Calculated properties

| crystal | space group | system | functional | remark | result | experiment |
|---|---|---|---|---|---|---|
| TiSiN2O | Cc | - | SevenNet-0 (machine-learned potential) | without LO-TO splitting | highest optical phonon frequency at Γ 900 cm⁻¹ | - |
| K2HgF2Cl2 | I4/mmm | - | r²SCAN+D3(BJ) | - | calculated band-gap energy 2.46 eV | - |
| NbSi8TiV2 | Pmm2 | - | MACE-MPA-0 (machine-learned potential) | - | lowest zone-centre optic mode frequency (negative when imaginary) 90.17 cm⁻¹ | - |
| blue gold (AuIn2) | - | - | DFT-PBEsol | - | mass density 10.15 g cm⁻³; mean nearest-neighbour distance 2.830 Å; a-axis lattice constant 6.536 Å; mean In-site bond distance (CN = 4) 2.830 Å | density = 10.3 g/cm³, a = 6.51 Å (CaF2 type) |
| BiLiSe6Zr2 | Pmm2 | at 0.5 GPa | DFT-PBEsol | - | maximum first-shell Bi–neighbour separation r_max 2.891 Å; volume change -1.146 % | - |
| ZnO | F-43m | +3.6% shear strain between [001] and [110] | PBE+D4+U | - | direction-averaged hole mass mh (harmonic mean) 0.556 m_e; strain energy per atom 3.423 meV/atom; shear stress τ 2.674 GPa | unstrained ZnO (wurtzite, P63mc): hole mass = 0.59 m_e |
| tetragonal OPb | - | +1.5% biaxial strain in the (001) plane | rev-vdW-DF2 | - | conduction-band effective mass 0.31 m_e | - |
| 4H-CSi | - | +0.75% biaxial strain in the (0001) plane | HSE06@PBE | - | calculated band-gap energy 3.20 eV | unstrained CSi (4H, P63mc): band gap = 3.26 eV (indirect) |